Computed values

Task: estimate the CCSD(T)//ωB97X-D3(BJ) result for the gas-phase dissociative ionization e⁻ + AuMe(CNMe) → Au(CNMe) + CH3⁺ + 2 e⁻ (CNMe: methyl isocyanide) (remark: not checked against measurements).
Answer: thermochemical threshold at 0 K 13.28 eV

Task: estimate the r2SCAN-D4//ωB97X-D3(BJ) result for electron attachment to an isolated Zr(SH)2 molecule with dissociation into neutral Zr(SH) and the SH⁻ anion (remark: not checked against measurements; a ground state's spin is unsure).
Answer: thermochemical threshold at 0 K 1.80 eV

Task: estimate the ωB97M-V//ωB97X-D3(BJ) result for the gas-phase ion-pair formation e⁻ + TeMe(NHMe) → TeMe⁻ + NHMe⁺ (rearranged) + e⁻ (remark: not checked against measurements).
Answer: thermochemical threshold at 0 K 6.22 eV

Q: What does r2SCAN-D4//ωB97X-D3(BJ) give for the gas-phase dissociative electron attachment e⁻ + ZrCp2Me2 → ZrCp2Me + CH3⁻ (remark: not checked against measurements)?
A: The thermochemical threshold at 0 K is 2.55 eV.

Q: What does PBE0-D3(BJ)//ωB97X-D3(BJ) give for the gas-phase ion-pair formation e⁻ + RhMeF → RhMe⁺ + F⁻ + e⁻ (remark: not checked against measurements)?
A: The thermochemical threshold at 0 K is 8.40 eV.

Q: What does B2GP-PLYP-D3(BJ)//ωB97X-D3(BJ) give for the gas-phase dissociative ionization e⁻ + ZrCl2(NMe2) → ZrCl2⁺ + NMe2 + 2 e⁻ (remark: not checked against measurements)?
A: The thermochemical threshold at 0 K is 11.47 eV.

Q: What does r2SCAN-D4//ωB97X-D3(BJ) give for dissociative ionization of gaseous TiCl(NH2) to TiCl⁺ + NH2 + 2e⁻ by electron impact (remark: not checked against measurements)?
A: The thermochemical threshold at 0 K is 11.11 eV.

Q: What does PBE0-D3(BJ)//ωB97X-D3(BJ) give for the gas-phase dissociative electron attachment e⁻ + PhOMe → Ph⁻ + OCH3 (parent molecule: anisole) (remark: not checked against measurements)?
A: The thermochemical threshold at 0 K is 3.24 eV.